DFT results

With r2SCAN+rVV10 shifted to the HSE06 gap, we obtain for C<sub>15</sub>H<sub>18</sub>BrNO<sub>3</sub> (#4) an absorption threshold for vertical transitions at α = 1 μm⁻¹ of 3.87 eV, a theoretical absorption threshold measured from the band-gap energy of 0.04 eV, an absorption threshold for vertical transitions at α = 10 μm⁻¹ of 5.30 eV, an α<sub>dir</sub>(589 nm) of 0.00 per μm and a η<sub>max</sub> of an ideal 0.5 μm thick solar cell (direct transitions only) of 0.1 %. With r2SCAN, we obtain for Sc<sub>3</sub>ZrAl<sub>8</sub> (#156) a CIE L* of 80, a redness (a*) of 1, a CIELAB b* of 2 and a chroma C* of 3.